Computed values

According to HSE06 + one-dimensional multiphonon theory, Sb(N) in beta-silicon nitride (on the N site with 3 Si neighbours at a mean 1.74 Å, net spin 0 μB at charge 0 and 1 μB at charge -1) (remark: it has rearranged away from the named sites; one charge is never the lowest (negative U); the carrier changes its orbital on the way; from an extrapolated curve; near or past the s-wave limit, so it only shows fast capture; such values missed their lab check badly, and real capture can be far faster) has a direct multiphonon capture cross-section at 300 K (electron capture at charge 0) of 1.2e-14 cm², a direct multiphonon capture cross-section at 150 K (electron capture at charge 0) of 1.2e-14 cm², a direct multiphonon capture cross-section at 450 K (electron capture at charge 0) of 1.2e-14 cm², a direct multiphonon capture coefficient at 300 K (electron capture at charge 0) of 1.6e-07 cm³/s and an activation energy of the capture cross-section near 300 K (electron capture at charge 0) of 0.00 eV.
At the HSE06 + one-dimensional multiphonon theory level, a vacancy of O in hexagonal La2O3 [P-3m1] (on the O site with 6 La neighbours at a mean 2.73 Å, net spin 1 μB at charge +1 and 0 μB at charge 0) (remark: other routes probably dominate; such values missed their lab check badly, and real capture can be far faster) shows a direct multiphonon capture cross-section at 300 K (electron capture at charge +1) of 1.9e-15 cm², a direct multiphonon capture cross-section at 150 K (electron capture at charge +1) of 2.1e-15 cm², a direct multiphonon capture cross-section at 450 K (electron capture at charge +1) of 2.1e-15 cm², a direct multiphonon capture coefficient at 300 K (electron capture at charge +1) of 2.2e-08 cm³/s and an activation energy of the capture cross-section near 300 K (electron capture at charge +1) of 0.00 eV.
According to HISS + one-dimensional multiphonon theory with HSE06 coupling, the P(C)-V(Si) associate in 4H-silicon carbide (on the hexagonal site of C and the quasi-cubic site of Si, net spin 1 μB at charge -2 and 0 μB at charge -3, in a metastable form at charge -3) (remark: the same atoms are lower as another defect; such values missed their lab check badly, and real capture can be far faster) has a direct multiphonon capture cross-section at 300 K (electron capture at charge -2) of 2.4e-19 cm².
At the r²SCAN + one-dimensional multiphonon theory with HSE06 coupling level, V(Si) in sinoite (disilicon dinitride oxide) (net spin 0 μB at charge 0 and 1 μB at charge -1, in a metastable form at charge -1) (remark: one charge is never the lowest (negative U); such values missed their lab check badly, and real capture can be far faster) shows a direct multiphonon capture cross-section at 300 K (electron capture at charge 0) of 1.7e-21 cm².
At the r²SCAN + one-dimensional multiphonon theory with HSE06 coupling level, Cu on Hf's site in monoclinic HfO2 [P21/c] (net spin 2 μB at charge -1 and 1 μB at charge -2, in a metastable form at charge -2) (remark: the spin is unsure; the host also self-traps holes; from an extrapolated curve; other routes probably dominate; depends on where the coupling is taken; such values missed their lab check badly, and real capture can be far faster) shows a direct multiphonon capture cross-section at 300 K (hole capture at charge -2) of 1.9e-15 cm².
According to r²SCAN + one-dimensional multiphonon theory with HSE06 coupling, Zn(Ga) in IGZO (InGaZnO₄) [P2/m] (with its cations ordered, net spin 1 μB at charge 0 and 0 μB at charge -1) (remark: from an extrapolated curve; other routes probably dominate; such values missed their lab check badly, and real capture can be far faster) has a direct multiphonon capture cross-section at 300 K (hole capture at charge -1) of 2.5e-16 cm².
According to HSE06 + one-dimensional multiphonon theory, Irᵢ in wurtzite gallium(III) nitride (net spin 1 μB at charge 0 and 0 μB at charge -1) (remark: other routes probably dominate; such values missed their lab check badly, and real capture can be far faster) has a direct multiphonon capture cross-section at 300 K (electron capture at charge 0) of 8.7e-18 cm², a direct multiphonon capture cross-section at 150 K (electron capture at charge 0) of 1.3e-17 cm², a direct multiphonon capture cross-section at 450 K (electron capture at charge 0) of 6.4e-18 cm², a direct multiphonon capture coefficient at 300 K (electron capture at charge 0) of 2.3e-10 cm³/s and an activation energy of the capture cross-section near 300 K (electron capture at charge 0) of -0.02 eV.
According to DD-r²SCAN + one-dimensional multiphonon theory with HSE06 coupling, C on O's site next to interstitial H in alpha-quartz SiO2 [P3221] (net spin 1 μB at charge 0 and 0 μB at charge -1) (remark: depends on where the coupling is taken; such values missed their lab check badly, and real capture can be far faster) has a direct multiphonon capture cross-section at 300 K (electron capture at charge 0) of 1.6e-23 cm².
According to HISS + one-dimensional multiphonon theory with HSE06 coupling, a vacancy of Ga in beta-Ga2O3 [C2/m] (on the Ga site with 4 O neighbours at a mean 1.84 Å, net spin 1 μB at charge -2 and 0 μB at charge -3, in a metastable form at charge -3) (remark: one charge is never the lowest (negative U); an unsure charge correction; the host also self-traps holes; from an extrapolated curve; other routes probably dominate; near or past the s-wave limit, so it only shows fast capture; such values missed their lab check badly, and real capture can be far faster) has a direct multiphonon capture cross-section at 300 K (hole capture at charge -3) of 3.6e-18 cm².
According to HISS + one-dimensional multiphonon theory with HSE06 coupling, Rh(Al) in α-aluminum oxide (net spin 0 μB at charge 0 and 1 μB at charge -1) (remark: the carrier changes its orbital on the way; from an extrapolated curve; such values missed their lab check badly, and real capture can be far faster) has a direct multiphonon capture cross-section at 300 K (electron capture at charge 0) of 3.2e-19 cm².
At the DD-r²SCAN + one-dimensional multiphonon theory with HSE06 coupling level, W(Hf) in HZO (HfZrO₄) [Pc] (net spin 1 μB at charge -3 and 0 μB at charge -4) (remark: the repulsion is overstated; such values missed their lab check badly, and real capture can be far faster) shows a direct multiphonon capture cross-section at 300 K (electron capture at charge -3) of 1.6e-20 cm².
According to HSE06 + one-dimensional multiphonon theory, Znᵢ in alpha-germanium (net spin 0 μB at charge +2 and 1 μB at charge +1) (remark: other routes probably dominate; such values missed their lab check badly, and real capture can be far faster) has a direct multiphonon capture cross-section at 300 K (hole capture at charge +1) of 1e-20 cm², a direct multiphonon capture cross-section at 150 K (hole capture at charge +1) of 3.5e-21 cm², a direct multiphonon capture cross-section at 450 K (hole capture at charge +1) of 1.7e-20 cm², a direct multiphonon capture coefficient at 300 K (hole capture at charge +1) of 1.9e-13 cm³/s and an activation energy of the capture cross-section near 300 K (hole capture at charge +1) of 0.04 eV.